Calculated properties

| compound | symmetry | case | theory | remark | result |
|---|---|---|---|---|---|
| thortveitite-type Sc2Ge2O7 | C2/m | interstitial Fe | r2SCAN | with the framework broken | binding energy Eb of one inserted Fe atom -3.19 eV |
| Ti2TaC2 | C2/c | interstitial Fe | LDA | - | binding energy Eb of one inserted Fe atom -2.22 eV; excess volume of the cell with one added Fe atom over the pristine cell 9.9 Å3; Fe-induced change in net cell magnetic moment (one atom added) 0.00 μ_B |
| Al8 Ge1 | #139 | point defect Feᵢ | r2SCAN | sensitive to the k-mesh, with the framework broken | binding energy Eb of one inserted Fe atom -0.91 eV |
| InGaO2 | R-3m | interstitial Fe | r2SCAN | may include the filling of a band | binding energy Eb of one inserted Fe atom -2.13 eV |
| HfZr5N5 | C2/m | interstitial Fe | r2SCAN | - | binding energy Eb of one inserted Fe atom -3.15 eV; excess volume of the cell with one added Fe atom over the pristine cell 10.7 Å3; Fe-induced change in net cell magnetic moment (one atom added) 0.00 μ_B |
| C2 Hf1 Ta2 | #71 | point defect Feᵢ | r2SCAN | - | binding energy Eb of one inserted Fe atom -3.34 eV; excess volume of the cell with one added Fe atom over the pristine cell 11.8 Å3; Fe-induced change in net cell magnetic moment (one atom added) 2.09 μ_B |
| α-diplatinum silicide | - | point defect Feᵢ | r2SCAN | - | binding energy Eb of one inserted Fe atom -1.60 eV; excess volume of the cell with one added Fe atom over the pristine cell 7.9 Å3; Fe-induced change in net cell magnetic moment (one atom added) 2.78 μ_B |